Simulation summary

formula & symmetry & system & functional & remark & result \\
\hline
Rh & No. 225 & γ-line for a rigid shift of 1/2[1-10] on the (111) plane & PBEsol on r²SCAN geometries & not checked against measurements & unstable stacking fault energy γ_usf with relaxation only normal to the slip plane 1055 mJ/m² \\
[Ru(C₆H₄O₂)(H₂O)₄] in aqueous solution & - & octahedral, singlet, ligand bound by 2 phenolic O; ligand, in any protonation state: catecholate & B3LYP-D4/C-PCM with no outer waters & - & bond length r(O-H) at the H bearing the most positive charge 0.971 Å; zero-point energy 487.8 kJ/mol; CN_Ru 6 \\